DFT results

Q: What does r2SCAN on HSE06 geometries give for the Va_In-F_O complex in bixbyite indium(III) oxide [Ia-3] (charge -1, spin 1/2, on the In site with 6 O at a mean 2.19 Å, about C1 symmetry, nucleus: In with 6 O at 2.08 to 2.22 Å, 2.17 Å from the atom with the most spin) (remark: this charge is never the stable one; the isotropic part lacks core polarization)?
A: The isotropic ¹¹⁵In hyperfine coupling a is -110 MHz and the axial ¹¹⁵In hyperfine coupling b (A∥ = a + 2b) is -3.21 MHz.